B6Ba2CaO12(10-110) surface in R-3c, O-terminated, with O and O beneath, from the bulk band edges by DFT (r2SCAN) → electron affinity 1.14 eV
Ba2S4Sn(10-1) surface in P2_1/c, terminated by 2 S, with S beneath, from the bulk band edges by r2SCAN+rVV10 → electron affinity 3.68 eV